orthorhombic PbSiGe$_6$C$_2$ in Pmm2, superlattice with 2/2 periodicity by r²SCAN -> mean distance from Pb to its 4 nearest neighbours 3.058 Å
monoclinic BaPbZn$_2$Sb$_2$F$_2$ in P2$_1$/m, superlattice with 2/2 periodicity by r²SCAN -> mean distance from Pb to its 4 nearest neighbours 2.667 Å, mean distance from Ba to its 4 nearest neighbours 2.596 Å
orthorhombic SnPbO$_2$ in Pmm2, superlattice with 3/3 periodicity by r²SCAN+D3(BJ) -> mean distance from Pb to its 4 nearest neighbours 2.338 Å